First-principles data

When an O atom (bonded to 1 In, 1 Ga and 1 Zn at 1.77 to 2.14 Å) in InGaZnO4 (amorphous, low density, 4.75 g/cm³) (no defects, quench #3) is calculated with LAK on r2SCAN geometries (remark: such values missed their lab check; a learned potential made the glass), the ¹⁷O C_Q is 3.70 MHz.